formula; system; theory; remark; BDE(0 K) [eV]
gas-phase TaCl4(N,N'-dimethylacetamidinato) → TaCl4 + N,N'-dimethylacetamidinato; Me-amd: N,N'-dimethylacetamidinato; r2SCAN-D4//ωB97X-D3(BJ); not checked against measurements; 3.94
the gas-phase dissociation GeMe3(dmp) → GeMe2(dmp) + CH3; dmp: 3-dimethylaminopropyl; ωB97M-V//ωB97X-D3(BJ); not checked against measurements; 3.40
gas-phase dissociation Mo(CO)4(py) → Mo(CO)3(py) + CO; py: pyridine; PBE0-D3(BJ)//ωB97X-D3(BJ); not checked against measurements; 1.64
gas-phase dissociation SiMe3(StBu) → SiMe2(StBu) + CH3; -; CCSD(T)//ωB97X-D3(BJ); not checked against measurements; 3.82
the gas-phase dissociation ScH(tBu)2 → Sc(tBu)2 + H; -; r2SCAN-D4//ωB97X-D3(BJ); not checked against measurements; 3.12
the gas-phase dissociation SeH(NiPr2) → Se(NiPr2) + H; -; ωB97M-V//ωB97X-D3(BJ); not checked against measurements; 2.59
the gas-phase dissociation CuCl(NMe3) → CuCl + NMe3; -; CCSD(T)//ωB97X-D3(BJ); not checked against measurements; 2.20
gas-phase dissociation SbMe2(NEtMe) → SbMe2 + NEtMe; -; r2SCAN-D4//ωB97X-D3(BJ); not checked against measurements; 1.95
gas-phase dissociation ZrH(NHMe)3 → Zr(NHMe)3 + H; -; CCSD(T)//ωB97X-D3(BJ); not checked against measurements; 3.18
loss of the hfac ligand from gas-phase PdH(hfac) to give PdH; hfac: hexafluoroacetylacetonato; r2SCAN-D4//ωB97X-D3(BJ); not checked against measurements; 3.05
gas-phase dissociation Al(NEtMe)2 → Al(NEtMe) + NEtMe; -; CCSD(T)//ωB97X-D3(BJ); not checked against measurements; 2.03
the gas-phase dissociation Cu(nacnac)(N2) → Cu(N2) + nacnac; nacnac: N,N'-dimethyl-2,4-pentanediiminato; B2GP-PLYP-D3(BJ)//ωB97X-D3(BJ); "not checked against measurements; spin-contaminated; a ligand is only loosely held, with no true bond"; 4.48
the gas-phase dissociation MgCp(NEt2) → Mg(NEt2) + Cp; -; r2SCAN-D4//ωB97X-D3(BJ); not checked against measurements; 3.46
gas-phase dissociation Sb(NHMe)3 → Sb(NHMe)2 + NHMe; -; r2SCAN-D4//ωB97X-D3(BJ); not checked against measurements; 2.39
the gas-phase dissociation CoCp(CO)(CNMe) → CoCp(CO) + CNMe; CNMe: methyl isocyanide; ωB97M-V//ωB97X-D3(BJ); "not checked against measurements; the double hybrid and the other functionals disagree"; 1.15
gas-phase dissociation TiCl4(thf) → TiCl4 + THF; thf: tetrahydrofuran; B2GP-PLYP-D3(BJ)//ωB97X-D3(BJ); not checked against measurements; 0.65
gas-phase dissociation LaH(NMe2)2 → La(NMe2)2 + H; -; CCSD(T)//ωB97X-D3(BJ); not checked against measurements; 2.85
the gas-phase dissociation ZrCl2(NEtMe) → ZrCl(NEtMe) + Cl; -; CCSD(T)//ωB97X-D3(BJ); "not checked against measurements; a ground state's spin is unsure"; 5.46
gas-phase dissociation CoCp(CO)(py) → CoCp(py) + CO; py: pyridine; ωB97M-V//ωB97X-D3(BJ); "not checked against measurements; a ground state's spin is unsure"; 1.01
the gas-phase dissociation Cu(Me-amd)2 → Cu(Me-amd) + Me-amd; Me-amd: N,N'-dimethylacetamidinato; r2SCAN-D4//ωB97X-D3(BJ); not checked against measurements; 3.07
gas-phase dissociation Ni(MeCp)(OH) → Ni(MeCp) + OH; -; CCSD(T)//ωB97X-D3(BJ); not checked against measurements; 4.17
gas-phase dissociation Ir(iPr-amd)(C2H4) → Ir(iPr-amd) + C2H4; iPr-amd: N,N'-diisopropylacetamidinato; ωB97M-V//ωB97X-D3(BJ); not checked against measurements; 2.54
the gas-phase dissociation GaCp3 → GaCp2 + Cp; -; PBE0-D3(BJ)//ωB97X-D3(BJ); not checked against measurements; 2.49
gas-phase dissociation Te(OiPr)2 → Te(OiPr) + OiPr; -; B2GP-PLYP-D3(BJ)//ωB97X-D3(BJ); not checked against measurements; 2.49